1. PtAl, (110) surface slab, thickness: approx. 13 Å: PBE+rVV10L density of states within about 0.2 eV of the Fermi energy 0.357 states/eV per atom
2. FeB-type YPt (space group No. 62), (010)-oriented surface, 9.0 Å thick layer: DFT (PBEsol) vacuum work function 3.64 eV
3. iron arsenide sulfide (space group No. 14), (010)-oriented surface, 8.4 Å thick layer: r2SCAN meta-GGA (remark: doubtful) vacuum work function 4.77 eV
4. ordered In0.5Al0.5Sb (space group No. 156), (11-20)-oriented surface, 8.9 Å thick layer: r2SCAN+D4 theoretical bandgap energy 1.25 eV
5. La3Pt3InGa2 (space group Amm2): DFT (PBEsol) heat of formation -1.01 eV/atom
6. rhombohedral graphite (C) (space group R-3m), sheet, 3 layers: DFT-LDA energy of cleavage 0.14 J/m2
7. ordered Sn0.5Ge0.5O2 (space group No. 13), neutral tin vacancy, 24-atom cell, chemical potentials of the pure elements: DFT (PBEsol) defect formation enthalpy ΔH_f 11.22 eV
8. LuScSi2O7 (space group No. 5): DFT (PBEsol) mean nearest-neighbour (NN) distance of scandium for a coordination number of 6 2.116 Å, mean nearest-neighbour (NN) distance of lutetium for a coordination number of 6 2.224 Å